r2SCAN + transition-state theory gives interstitial H in amorphous In-Zn-O with an In/Zn atomic ratio of 2/1 (sample #5, 168 atoms) (remark: a learned potential made the glass; not checked against measurements) a ratio of the proton's diffusivity to the deuteron's (at 100 °C) of 1.9.

r2SCAN + transition-state theory gives hydrogen interstitial (H_i) in a-In-Ga-Zn-O with In:Ga:Zn = 1:2:1 (sample #2, 171 atoms) (remark: a learned potential made the glass; not checked against measurements) a ratio of the proton's diffusivity to the deuteron's (at 100 °C) of 1.9 and a ratio of the proton's diffusivity to the deuteron's (at 200 °C) of 1.8.